- In4PAs3 (Pmn21): PBEsol min. optical phonon freq. at Γ (imag. as negative) 31.72 cm^-1